DFT results

A two-dimensional crystal of moly disulfide (uniaxial Δa/a_0 = +1.5%, with a the shortest lattice vector) was studied in HSE06, where its electron affinity χ equals 4.34 eV.
Within LDA, a sheet of GaS (on the lattice of GaSe) is found to have an electron affinity χ of 4.59 eV.
Within GGA-PBE, a two-dimensional crystal of SSeV (remark: doubtful) is found to have an electron affinity χ of 5.76 eV.
A sheet of Sb2SeTe2 (+3% biaxial strain in its plane) was studied in PBE+D3 (remark: doubtful), where its electron affinity χ equals 5.14 eV.
A two-dimensional crystal of SSeSn was studied in HSE03 (remark: doubtful), where its electron affinity χ equals 5.20 eV.
A two-dimensional crystal of ordered W0.75Mo0.25O2 was studied in HSE06@PBE, where its electron affinity χ equals 4.71 eV.
A two-dimensional crystal of Bi2GeSe2Te2 (uniaxial strain ε_yy = -1%, y in-plane and ⊥ shortest lattice vector) was studied in r²SCAN (remark: doubtful), where its electron affinity χ equals 4.37 eV.
Within r²SCAN, a two-dimensional crystal of BrGe2P (biaxial in-plane strain ε = -1%) is found to have an electron affinity χ of 4.18 eV.
A two-dimensional crystal of tungsten(IV) selenide (biaxial in-plane strain ε = +2%) was studied in HSE06, where its electron affinity χ equals 3.65 eV.
Within HSE06@PBE, a two-dimensional crystal of Br6PbZr (biaxial in-plane strain ε = -3%) is found to have an electron affinity χ of 3.49 eV.
A two-dimensional crystal of chromium phosphorus tetrasulfide was studied in HSE06, where its electron affinity χ equals 4.43 eV.
Within GGA-PBE, a two-dimensional crystal of ordered In0.5Ga0.5S (remark: doubtful) is found to have an electron affinity χ of 4.44 eV.
Within GGA-PBE, a sheet of Sn3S4Se2 is found to have an electron affinity χ of 5.12 eV.
Within GGA-PBE, a two-dimensional crystal of MoS3Se3W2 (biaxial in-plane strain ε = +3%) (remark: doubtful) is found to have an electron affinity χ of 4.18 eV.
Within rVV10, a two-dimensional crystal of ordered Hf0.5Zr0.5Se2 (uniaxial Δa/a_0 = +1%, with a the shortest lattice vector) is found to have an electron affinity χ of 5.12 eV.
Within rVV10, a two-dimensional crystal of Ge2SSe3Sn2 (biaxial in-plane strain ε = +1%) (remark: doubtful) is found to have an electron affinity χ of 3.38 eV.
Within HSE06, a sheet of HfSeTe (+6% biaxial strain in its plane) (remark: doubtful) is found to have an electron affinity χ of 4.37 eV.
A two-dimensional crystal of GaInSeTe (biaxial in-plane strain ε = +2.4%) was studied in GGA-PBEsol (remark: doubtful), where its electron affinity χ equals 4.64 eV.
A two-dimensional crystal of zirconium disulphide (uniaxial Δa/a_0 = +0.75%, with a the shortest lattice vector) was studied in LDA, where its electron affinity χ equals 5.52 eV.
Within PBE+D3, a two-dimensional crystal of Ga2Sb4Se6Te3 (biaxial in-plane strain ε = +4%) (remark: doubtful) is found to have an electron affinity χ of 4.34 eV.
A two-dimensional crystal of Mo3SSe7W (biaxial in-plane strain ε = +1%) was studied in LAK (remark: doubtful), where its electron affinity χ equals 4.27 eV.
A sheet of PbSnO2 (+1.5% uniaxial strain along a shortest lattice vector) was studied in GGA-PBEsol (remark: doubtful), where its electron affinity χ equals 3.15 eV.
Within HSE06, a two-dimensional crystal of Cl6CrV (ΔL/L_0 = +1% along the in-plane direction orthogonal to a shortest lattice vector, other dimensions clamped) (remark: doubtful: a control may not isolate what it is meant to, or may not be quite as described) is found to have an electron affinity χ of 4.96 eV.
Within BLYP, a sheet of ZrSnS4 is found to have an electron affinity χ of 6.08 eV.
A two-dimensional crystal of molybdenum(IV) selenide (biaxial in-plane strain ε = +2.25%) was studied in GGA-PBEsol, where its electron affinity χ equals 4.11 eV.
Within LDA, a sheet of LiO4Br (on the lattice of LiO4I) is found to have an electron affinity χ of 5.21 eV.
A two-dimensional crystal of ordered W0.5Mo0.5Te2 was studied in BLYP, where its electron affinity χ equals 3.26 eV.
A two-dimensional crystal of stannous iodide was studied in r²SCAN, where its electron affinity χ equals 3.62 eV.
Within HSE06@PBE, a two-dimensional crystal of Cl2NbS2 is found to have an electron affinity χ of 3.38 eV.
A two-dimensional crystal of BrPZn2 (uniaxial Δa/a_0 = -0.75%, with a the shortest lattice vector) was studied in GGA-PBEsol (remark: doubtful), where its electron affinity χ equals 4.03 eV.
Within HSE06, a sheet of HfSnS2Se2 (-1.5% uniaxial strain in its plane, at right angles to a shortest lattice vector) (remark: doubtful) is found to have an electron affinity χ of 6.06 eV.
A sheet of NbWReS6 was studied in LDA, where its electron affinity χ equals 4.72 eV.